First-principles data

MnCo$_{3}$ (Fm-3m), (110) surface plane
functional: r2SCAN meta-GGA
WF: 4.90 eV

Pr$_{3}$Si$_{2}$ (P4/mbm), (100) surface plane
functional: r2SCAN meta-GGA
WF: 2.77 eV

Fe4CoSiB2 (I4/mcm), (102) surface
functional: r2SCAN meta-GGA
WF: 4.66 eV

Pt2S3 (R-3m), (0001) surface
functional: r2SCAN+rVV10
WF: 5.58 eV